Computed values

Q: What does LDA+U give for PbCuF4 [C2/m]?
A: The magnetic moment is 0.17 μB per atom.

Task: estimate the LDA result for antiperovskite Mn4N [Pm-3m].
Answer: magnetic moment 2.22 μB per atom
In the lab, it shows a saturation moment per atom of 0.2 μB.

Task: estimate the v2-sregTM result for the (010) surface of CoNiAs [Pnma] (3.5 Å film).
Answer: magnetic moment 0.50 μB per atom

Task: estimate the HSE06 result for a film, in (100) orientation, of CoPt2Ni4 (slab thickness of about 8 Å, surface indexed in the ordered cell).
Answer: magnetic moment 1.01 μB per atom